Computed values

[Hf(HPO4)(OH)2(H2O)3] in aqueous solution, pentagonal bipyramidal, singlet, ligand bound by 2 phosphoryl O, protonated at phosphoryl O; ligand, in any protonation state: phosphate
functional: B3LYP-D4/C-PCM with no outer waters
shortest bond length from Hf to the ligand's phosphoryl O: 2.191 Å
longest bond length from Hf to the ligand's phosphoryl O: 2.202 Å
minimum Hf–OH bond distance: 1.994 Å
longest Hf–OH bond length: 2.031 Å
Hf–Ow bond distance: 2.312 Å